Computed values

transformation of surface-bound Hf(NH2)Cl2 into surface-bound Hf(HCl)(NH)Cl on the hafnium/nitrogen-terminated (100) face of HfN by optB88-vdW//rev-vdW-DF2 (remark: this method puts whole depositions too far uphill) => ΔE_rxn (species adsorbed separately) 2.15 eV
the reaction Al(dmap)Cl2* → Al(dmap)Cl* + Cl* on Al-terminated Ni2Al3(10-11), dmap: 1-dimethylamino-2-propoxide by r2SCAN+rVV10//rev-vdW-DF2 (remark: this method puts whole depositions too far uphill) => ΔE_rxn (species adsorbed separately) -0.35 eV
the reaction Al(hfac)I2* → Al(hfac)I* + I* on Al/Cu-terminated η2-CuAl(001) (axes b < c < a), hfac: hexafluoroacetylacetonate by optB88-vdW//rev-vdW-DF2 (remark: this method puts whole depositions too far uphill) => ΔE_rxn (species adsorbed separately) -0.86 eV
reaction Ru(cyclo[CH2CHCHCHCHCH])* → Ru* + cyclo[CH2CHCHCHCHCH]* on Ru(0001) precovered with 3.9 CO per nm², surface cell area 1.02 nm² by r2SCAN+rVV10//rev-vdW-DF2 (remark: this method puts whole depositions too far uphill) => ΔE_rxn (species adsorbed separately) -0.47 eV